First-principles data

Q: What does r2SCAN give for substitutional Ga on the Al site (Ga(Al)) in Al1 Cu1 Ru1 in F-43m (1 in 8)?
A: The lattice constant a is 5.629 Å, the mean distance from the doped site to its 4 nearest neighbours is 2.432 Å and the change in volume per atom is -0.013 %.

Q: What does PBE give for In1 Na3 O2 in Pmmm?
A: The density of states within about 0.4 eV of the Fermi level is 0.252 states/eV per atom.

Q: What does PBEsol give for Ge1 Hf1 O8 Si1 Sn1 in I-4?
A: The formation energy is -2.4 eV per atom.

Q: What does LDA give for a 2D form of ordered Hf0.5Zr0.5Se2 in C2/m (1 layer)?
A: The cleavage energy is 0.3 J/m².